* Te(10$\bar{1}$0)/As$_2$Te$_3$(201) heterojunction: r2SCAN+rVV10 with HSE06 band edges valence band offset of Te with respect to As$_2$Te$_3$ 0.36 eV, conduction band offset of Te with respect to As$_2$Te$_3$ 0.11 eV
* cubic CuI(110)/ZnSnAs$_2$(110) heterojunction: hybrid DFT (HSE06) (remark: not checked against measurements) valence band offset of CuI with respect to ZnSnAs$_2$ -0.25 eV, conduction band offset of CuI with respect to ZnSnAs$_2$ 1.63 eV
* ZnTe(100)/AgIn$_5$Se$_8$(001) heterojunction: r2SCAN+rVV10 with HSE06 band edges valence band offset of ZnTe with respect to AgIn$_5$Se$_8$ 1.38 eV, conduction band offset of ZnTe with respect to AgIn$_5$Se$_8$ 2.23 eV
* trigonal Pr$_2$O$_3$(0001)/Mg$_2$Ge(111) heterojunction: r2SCAN+rVV10 with HSE06 band edges (remark: 4f levels left out) valence band offset of Pr$_2$O$_3$ with respect to Mg$_2$Ge -3.50 eV, conduction band offset of Pr$_2$O$_3$ with respect to Mg$_2$Ge 1.28 eV
* R-3m KLaTe2(10-11) on R3c LiTaO3(11-20): r2SCAN+rVV10 with HSE06 band edges valence band offset of KLaTe$_2$ with respect to LiTaO$_3$ 3.37 eV, conduction band offset of KLaTe$_2$ with respect to LiTaO$_3$ 0.08 eV
* MgWO$_4$(010)/SrCaSi(100) heterojunction: r2SCAN+rVV10 with HSE06 band edges valence band offset of MgWO$_4$ with respect to SrCaSi -4.36 eV, conduction band offset of MgWO$_4$ with respect to SrCaSi -0.39 eV
* SiGe(110)/Si$_3$Ge(112) [diamond structure (110)] heterojunction: r2SCAN+rVV10 with HSE06 band edges (remark: not checked against measurements) valence band offset of SiGe with respect to Si$_3$Ge 0.21 eV, conduction band offset of SiGe with respect to Si$_3$Ge 0.40 eV
* BaS$_3$(100)/Mg$_3$NF$_3$(100) heterojunction: r2SCAN+rVV10 with HSE06 band edges valence band offset of BaS$_3$ with respect to Mg$_3$NF$_3$ 0.37 eV, conduction band offset of BaS$_3$ with respect to Mg$_3$NF$_3$ -2.66 eV
* P4/nmm PrOI(001) on Pa-3 RuTe2(100): r2SCAN+rVV10 with HSE06 band edges (remark: 4f levels left out) valence band offset of PrOI with respect to RuTe$_2$ -1.21 eV, conduction band offset of PrOI with respect to RuTe$_2$ 2.41 eV
* BiPO$_4$(0001)/InN(0001)A heterojunction: r2SCAN+rVV10 with HSE06 band edges valence band offset of BiPO$_4$ with respect to InN -1.15 eV
* P3121 Te(10-10) on Pnma BaCu2S2(001): r2SCAN+rVV10 with HSE06 band edges valence band offset of Te with respect to BaCu$_2$S$_2$ 0.59 eV, conduction band offset of Te with respect to BaCu$_2$S$_2$ -1.03 eV
* ScF$_3$(110)/LaCuOS(102) heterojunction: r2SCAN+rVV10 with HSE06 band edges valence band offset of ScF$_3$ with respect to LaCuOS -5.64 eV, conduction band offset of ScF$_3$ with respect to LaCuOS 0.30 eV
* Ar(100)/K$_2$MgH$_4$(001) heterojunction: r2SCAN+rVV10 with HSE06 band edges valence band offset of Ar with respect to K$_2$MgH$_4$ -6.82 eV, conduction band offset of Ar with respect to K$_2$MgH$_4$ -1.01 eV
* SiC(110) [F$\bar{4}$3m]/BiAlO$_3$(11$\bar{2}$0) heterojunction: r2SCAN+rVV10 with HSE06 band edges valence band offset of SiC with respect to BiAlO$_3$ 1.87 eV
* C2/m Ga4GeO8(20-1) on I4/mcm SrS2(100): r2SCAN+rVV10 with HSE06 band edges valence band offset of Ga$_4$GeO$_8$ with respect to SrS$_2$ -3.96 eV, conduction band offset of Ga$_4$GeO$_8$ with respect to SrS$_2$ -2.08 eV
* CdSnP$_2$(110)/KErTe$_2$(10$\bar{1}$1) heterojunction: r2SCAN+rVV10 with HSE06 band edges (remark: 4f levels left out) valence band offset of CdSnP$_2$ with respect to KErTe$_2$ -0.13 eV, conduction band offset of CdSnP$_2$ with respect to KErTe$_2$ -0.57 eV
* TiS$_2$(0001)/NaYS$_2$(0001) heterojunction: r2SCAN+rVV10 with HSE06 band edges valence band offset of TiS$_2$ with respect to NaYS$_2$ -0.05 eV, conduction band offset of TiS$_2$ with respect to NaYS$_2$ -2.62 eV
* rhombohedral InSe(0001)/AgScSe$_2$(0001) heterojunction: r2SCAN+rVV10 with HSE06 band edges valence band offset of InSe with respect to AgScSe$_2$ -1.50 eV, conduction band offset of InSe with respect to AgScSe$_2$ -1.73 eV
* BAs(110)/tetragonal ZrO$_2$(001) heterojunction: r2SCAN+rVV10 with HSE06 band edges valence band offset of BAs with respect to ZrO$_2$ 4.63 eV, conduction band offset of BAs with respect to ZrO$_2$ 0.69 eV
* PdF$_4$(100)/SnWO$_4$(010) heterojunction: r2SCAN+rVV10 with HSE06 band edges valence band offset of PdF$_4$ with respect to SnWO$_4$ -1.17 eV, conduction band offset of PdF$_4$ with respect to SnWO$_4$ 0.01 eV
* Ta$_3$N$_5$(110)/BaI$_2$(100) heterojunction: r2SCAN+rVV10 with HSE06 band edges valence band offset of Ta$_3$N$_5$ with respect to BaI$_2$ 0.79 eV, conduction band offset of Ta$_3$N$_5$ with respect to BaI$_2$ -0.87 eV
* FeF$_2$(110)/InI(010) heterojunction: r2SCAN+rVV10 with HSE06 band edges valence band offset of FeF$_2$ with respect to InI -0.64 eV, conduction band offset of FeF$_2$ with respect to InI 1.66 eV
* As$_2$Te$_3$(201)/SrO(100) heterojunction: r2SCAN+rVV10 with HSE06 band edges valence band offset of As$_2$Te$_3$ with respect to SrO 0.63 eV, conduction band offset of As$_2$Te$_3$ with respect to SrO -3.48 eV
* SrBi$_2$Ta$_2$O$_9$(100)/Ca$_3$Ti$_2$O$_7$(100) heterojunction: r2SCAN+rVV10 with HSE06 band edges valence band offset of SrBi$_2$Ta$_2$O$_9$ with respect to Ca$_3$Ti$_2$O$_7$ -0.07 eV, conduction band offset of SrBi$_2$Ta$_2$O$_9$ with respect to Ca$_3$Ti$_2$O$_7$ -0.36 eV
* RuSi(100)/SrMg$_2$Bi$_2$(10$\bar{1}$1) heterojunction: r2SCAN+rVV10 with HSE06 band edges valence band offset of RuSi with respect to SrMg$_2$Bi$_2$ -0.53 eV, conduction band offset of RuSi with respect to SrMg$_2$Bi$_2$ -0.40 eV
* AgAlS$_2$(101)/rhombohedral GeTe(11$\bar{2}$0) heterojunction: r2SCAN+rVV10 with HSE06 band edges valence band offset of AgAlS$_2$ with respect to GeTe -1.62 eV, conduction band offset of AgAlS$_2$ with respect to GeTe 0.87 eV
* AgCoO$_2$(0001)/PbO(100) heterojunction: r2SCAN+rVV10 with HSE06 band edges valence band offset of AgCoO$_2$ with respect to PbO 1.47 eV, conduction band offset of AgCoO$_2$ with respect to PbO 1.37 eV
* Fm-3m SrO(100) on P4mm PbTiO3(100): r2SCAN+rVV10 with HSE06 band edges valence band offset of SrO with respect to PbTiO$_3$ -0.59 eV, conduction band offset of SrO with respect to PbTiO$_3$ 1.33 eV
* CuBr(110)/AlInAs$_2$(100) [zincblende (110)] heterojunction: r2SCAN+rVV10 (remark: not checked against measurements) valence band offset of CuBr with respect to AlInAs$_2$ 0.15 eV, conduction band offset of CuBr with respect to AlInAs$_2$ -0.11 eV
* Rb$_2$HgO$_2$(001)/AlGaAs$_2$(001) [zincblende (100)] heterojunction: r2SCAN+rVV10 with HSE06 band edges valence band offset of Rb$_2$HgO$_2$ with respect to AlGaAs$_2$ -2.64 eV, conduction band offset of Rb$_2$HgO$_2$ with respect to AlGaAs$_2$ -1.00 eV
* Sr$_2$Sn(001)/LiCl(100) heterojunction: r2SCAN+rVV10 with HSE06 band edges valence band offset of Sr$_2$Sn with respect to LiCl 5.66 eV, conduction band offset of Sr$_2$Sn with respect to LiCl -1.71 eV
* ZnSnP$_2$(110)/MgSiAs$_2$(110) heterojunction: hybrid DFT (HSE06) (remark: this method missed its lab check) valence band offset of ZnSnP$_2$ with respect to MgSiAs$_2$ 0.19 eV, conduction band offset of ZnSnP$_2$ with respect to MgSiAs$_2$ 0.15 eV